Calculated properties

Within hybrid DFT (HSE06), a Si atom (bonded to 3 C at 1.88 to 1.89 Å; 0.0 Å from the defect's centre; 0.3 Å into the 4H-SiC from the interface) at a Si dangling bond (backed by three C) (charge 0; spin moment 1 μB; 0.3 Å into the 4H-SiC from the interface) in a stack of SiO2 on (1-100)-oriented SiC (4H polytype) (remark: one small model of the interface) is found to have a q_IAO(Si) in the ground state of 0.78 e. Within HISS, missing oxygen atom in amorphous In-Hf oxide with an In-to-Hf atomic ratio of 5:1 (remark: a learned potential made the glass; not checked against measurements; leaves out sites that trap nothing; some of its traps are shallow in r2SCAN, and may ionise in a larger cell) is found to have a site-to-site standard deviation of the +2/0 thermodynamic transition level of 0.39 eV, a spread (1σ) of the +2/0 defect transition level over sites, once any downhill hop has occurred in each charge state of 0.38 eV and a σ[ε(+2/0)] over sites, both charges kept on one site of 0.44 eV. the intermediate in the aqueous cleavage of the W-N bond of WO2(OH)-NHWO2OH (a cluster model of the oxidised surface of a nitride of W) by H2O2 (keeping its O-O bond) (3 further explicit waters, etchant at 1 mol/L, a path on which the metal first binds the new group; at this point: with the bond whole and a new group other than water on the metal) was studied in ωB97M-V/SMD//B3LYP-D4, where its W-N WBO (bond to leaving group) equals 0.26, its IAO charge on the central W atom equals 2.04 e and its net atomic charge of the leaving N from IAO population analysis equals -0.96 e. the aqueous cleavage of the Zn-O bond of Zn(OH)(H2O)2-OIn(OH)2(H2O) (a cluster model of an oxide of In, Ga, Zn or Sn, such as IGZO or ITO) by oxalic acid (3 further explicit waters, etchant at 1 mol/L, a path on which the metal first binds the new group) was studied in LC-ωPBE-D3(BJ)/SMD//B3LYP-D4 (remark: this method missed its lab check; the change with temperature is unreliable; the metal has fewer neighbors than in many solids, so may react far more easily than its film; the metal may hold too few waters; ωB97M-V's barriers on metals are below measured ones; forms with a further bridge, which can be much lower, were left out), where its common logarithm of the transition-state theory (TST) rate per bond per second in 1 molar etchant at 80 °C equals 8.2. Within r2SCAN+rVV10 on rev-vdW-DF2 geometries, an ordered monolayer of the amine C4H11N (R-NH2 → RNH2*, R = butyl) on pristine RuAl(110) (remark: this kind of calculation missed its lab check; r2SCAN+rVV10's magnetism here may be an artefact) is found to have a packing density with the lowest energy per molecule among 3.19, 3.99 and 5.32 of 3.19 molecules/nm². Within PBEsol ΔSCF on r2SCAN geometries, a Ti atom (bonded to 1 C at 2.12 Å, 1 Cl at 2.43 Å, 4 Al at 2.64 to 3.09 Å and 1 Hf at 3.24 Å; bonded to the added Cl; in the electrode's outer plane) at Cl on O's site (2.2 Å into the monoclinic HfO2(001) from the electrode's outer plane) in a stack of monoclinic HfO2(001) between Ti3AlC(001) electrodes (remark: atoms' shifts narrowly missed their lab check; one small model of the interface; the stack's own moments are left out) is found to have a Ti 2p3/2 XPS peak position in binding energy (E_F = 0, calibrated to one measured peak) of 454.58 eV, a Ti 2p core-level shift (CLS) referenced to the mean binding energy within the electrode in the absence of the defect of -0.01 eV, an initial-state contribution to the Ti 2p core-level shift relative to the mean line position inside the electrode without the defect of 0.09 eV and a Ti 2p final-state shift vs. the mean peak position in the electrode interior in the absence of the defect of -0.10 eV. An N atom (in C2H5N; bonded to 2 C, and to 2 Ir of the surface) of the adsorbed product of the step NMe2* → MeN=CH2* + H* (earlier: NMe2 is adsorbed alone) on clean Ir(111) surface (surface coverage 0.98 nm⁻²) was studied in r2SCAN ΔSCF on r2SCAN+rVV10 geometries (remark: its lab check passed, but had no case like this; the product may have lower forms), where its N 1s core-level binding energy (CLBE, Fermi-level reference, aligned to one measured peak) equals 398.48 eV. A surface O atom (bonded to H, and to Si of the adsorbate; donating an H bond to O; 0.2 Å above the adsorbate-free surface's top heavy atom) beside reacted SiH2Cl2 (split into Cl2H2OSi (with OH from the slab, with no bond to the surface) and H (on Ge)) on Ge(100)-(2×1), with one OH and one H on each dimer, and every OH on the same side of the row (coverage 0.78 per nm²) was studied in PBEsol ΔSCF on r2SCAN+rVV10 geometries (remark: its lab check passed, but had no case like this; other products may be lower), where its O 1s binding energy (referenced to the vacuum level of the adsorbate-free surface, calibrated to one measured line) equals 536.83 eV. Within DFT (r2SCAN), an O atom (bonded to 3 In and 1 Ga; 2.91 Å from the defect) at interstitial H (charge -1; as H on metal; nearest metals Ga at 1.7 Å, In at 1.9 Å, In at 2.3 Å, Zn at 3.2 Å and Ga at 3.5 Å) in amorphous 3:1:2 indium-gallium-zinc oxide (remark: such values missed their lab check; a learned potential made the glass; usually not the lowest form at this charge; the sign means little, as η is near 1) is found to have a ¹⁷O NMR quadrupolar coupling parameter C_Q of -2.63 MHz and an EFG asymmetry parameter η of 0.94. Within TASK, the N_Si point defect near the SiO2/Si(001) interface (depth 1.4 Å in Si (interface 2), site coordinated by 4 Si) (remark: one site in one model; one charge is only metastable; the same calculation in HSE06 missed its lab check) is found to have a +1/0 trap level above the silicon valence band edge of -0.07 eV. Within DFT (r2SCAN), a Si dangling bond (backed by two O and one Si) near the interface of SiO2 on Si0.75Ge0.25(110) strained to Si (1.4 Å into the amorphous SiO2 from interface 1, total charge 0, reaction: Si-Cl + H2O → Si-OH + HCl) (remark: one path at one site in one model; a higher saddle may be missing; only H's modes are counted, with one too many at the saddle; not checked against measurements) is found to have a ZPE(TS) − ZPE(initial state), H isotope of 0.000 eV, a ZPE(TS) − ZPE(initial state), D isotope of 0.000 eV, a zero-point correction to the reverse barrier with hydrogen of 0.103 eV, a ZPE(transition state) − ZPE(final state) for deuterium of 0.073 eV, a zero-point energy correction to the reaction energy, with hydrogen of -0.103 eV and a ΔZPE of reaction for D of -0.073 eV. Within DD-PBE0 on HSE06 geometries, a complex of C incorporated on the Al sublattice and Y incorporated on the Al sublattice in α-Al2O3 (q = 0, S = 1/2, approximately C1 symmetry) is found to have a net spin magnetization summed over all Al sites of 0.04 electrons, a net spin magnetization summed over all C sites of 0.67 electrons, a net spin magnetization summed over all O sites of 0.28 electrons and a net spin magnetization summed over all Y sites of 0.01 electrons.